Crystal; Case; Theory; Remark; Lower bound on the uptake rate on Co(0001) relative to that on SiOCH at 250 °C, as log10; Lower bound on the uptake rate on Co(0001) relative to that on SiOCH at 350 °C, as log10; Upper end of the range of log10(rate on Co(0001) / rate on SiOCH) for uptake at 250 °C; Upper end of the range of log10(rate on Co(0001) / rate on SiOCH) for uptake at 350 °C
pristine Co(0001) against a methylated amorphous SiO2 model of SiOCH bearing 2.8 Si-CH3 and 1.4 OH groups per nm²; "initial uptake of tricarbonyl(trimethylenemethane)ruthenium after the inhibitor bis(dimethylamino)dimethylsilane (100 Pa; a layer with a one-molecule gap in each cell wherever it stays, which leaves Co(0001) and SiOCH with none), precursor at 10 Pa"; transition-state theory on rev-vdW-DF2//r2SCAN+rVV10 (no better than guessing on published processes); "this method missed its lab check on sticking probabilities; first steps on ideal surfaces, not a film's selectivity; one patch of a glass that a learned potential made; the limits are for a further step that takes 1 s or no time; the slab may have a lower form; this approach missed its lab check on selectivity; uptake on Co(0001) may be too high; uptake on SiOCH may be too low"; 9.9; 9.0; 12.3; 13.1